Simulation summary

RbAu3S2 [P-3m1] was studied in r2SCAN+rVV10, where its average electron effective mass equals 0.38 m_0. Within r2SCAN+rVV10, rhombohedral cesium germanium triiodide is found to have an average electron effective mass of 0.25 m_0. AgNbS2 [P63/mmc] was studied in r2SCAN+rVV10, where its average electron effective mass equals 0.43 m_0. Within r2SCAN+rVV10, Lu₂CI₂ [R3̄m, no. 166] is found to have an average electron effective mass of 0.48 m_0.